Task: estimate the r2SCAN meta-GGA result for the In₃GaP₃Sb(010) surface [#38] (12.5 Å slab).
Answer: surface formation energy 0.76 J/m2

Task: estimate the evGW0@r²SCAN result for Cs₂SnBr₂Cl₄ [#139] (remark: doubtful).
Answer: computed width of the largest electronic gap close to E_F 5.004 eV

Task: estimate the DFT (PBEsol) result for BaAuAl2Ge [I4mm].
Answer: computed E_g 0.00 eV

Task: estimate the HISS result for the Ta₂VFe(110) surface [#225] (10.8 Å slab).
Answer: computed E_g 0.00 eV

Task: estimate the r2SCAN meta-GGA result for Mo substituting for Ta in TiTaIr2 [P4/mmm] (1 in 8).
Answer: electronic density of states near the Fermi level (within about 0.4 eV) 0.586 states/eV per atom

Q: What does OFR2 give for a neutral Nb vacancy in NbRu3Ni2Al4 [Amm2] (40-atom cell, from the pure elements) (remark: doubtful: it includes the strain energy of another functional's geometry)?
A: The formation energy E_f is 1.70 eV.

Q: What does r²SCAN+rVV10+SOC give for the Nb₃SiN(110) surface [#63] (12.5 Å slab)?
A: The work function φ is 3.86 eV.

Task: estimate the LAK result for Hf₆SiBi₂ [#157].
Answer: electronic density of states near the Fermi level (within about 0.4 eV) 0.496 states/eV per atom

Task: estimate the MGGAC result for Ta₇Se₁₂ [#12].
Answer: electronic density of states near the Fermi level (within about 0.4 eV) 0.469 states/eV per atom

Q: What does BEEF-vdW give for the (110) surface of Ta2Ru [P4/mmm] (4.5 Å film) (remark: doubtful)?
A: The electronic density of states near the Fermi level (within about 0.2 eV) is 1.099 states/eV per atom.

Q: What does PET-OMAD-S (machine-learned potential) give for the (100) surface of CsCdAs [P4/nmm] (11.5 Å film)?
A: The surface formation energy is 0.38 J/m2.

Q: What does HSE06 hybrid DFT give for NiNbGe₂ [#129]?
A: The computed E_g is 0.00 eV.

Task: estimate the Hartree-Fock result for substitutional K on the Ba site in BaOsF₆ [#166] (1 out of 4).
Answer: total magnetic moment per cell 9 μB and highest spin moment of any atom 1.740 μB

Q: What does r2SCAN meta-GGA give for the BaMnCoP₂(100) surface [#119] (5.7 Å slab) (remark: doubtful)?
A: The electronic density of states near the Fermi level (within about 0.2 eV) is 0.362 states/eV per atom, the near-E_F spin polarization is 7.64 % and the highest spin moment of any atom is 3.563 μB.

Task: estimate the r2SCAN meta-GGA result for Ge₄C [#12].
Answer: bulk modulus 96 GPa

Q: What does MS0 give for a (100) thin film of Mg₃Hf₂TiN₆ (~13 Å thick, indexed on the ordered crystal's axes, outermost Mg replaced by Zn)?
A: The electron affinity (EA) is 3.01 eV.

Q: What does DFT-LDA give for the YCo₄Sn₂Ge₄(001) surface [#121] (8.3 Å slab) (remark: doubtful: it includes the strain energy of another functional's geometry)?
A: The surface formation energy is 1.69 J/m2.

Q: What does HSE06 hybrid DFT give for LuO₂ [#12]?
A: The a-axis lattice constant is 6.771 Å, the unit-cell edge length b is 3.587 Å and the length of lattice vector c is 6.061 Å.

Q: What does DFT (PBEsol) give for CrNi5 [P-62m]?
A: The softest optical mode frequency at q = 0 (negative if unstable) is 158.2 cm^-1.

Q: What does r2SCAN meta-GGA give for V₂CuGa [#11]?
A: The electronic density of states near the Fermi level (within about 0.2 eV) is 0.549 states/eV per atom.

Q: What does DFT-LDA give for the Sc₂BiO₂(101) surface [#139] (7.0 Å slab) (remark: doubtful: the k-mesh, or the interpolation on it, may be too coarse)?
A: The work function φ is 3.29 eV.

Task: estimate the r2SCAN meta-GGA result for Au₂InBi [#187].
Answer: volume per atom 24.1 Å³/atom

Task: estimate the Stillinger-Weber (force field) result for CdHg₄SeTe₄ [#44].
Answer: volume per atom 32.6 Å³/atom

Q: What does r2SCAN meta-GGA give for N substituting for O (site 2 of 2) in Ca3RuO6 [R-3] (1 in 24)?
A: The a-axis lattice constant is 9.337 Å, the length of lattice vector c is 10.87 Å, the mean distance between the dopant and the closest atom is 1.690 Å and the relative change in mean atomic volume is 0.359 %.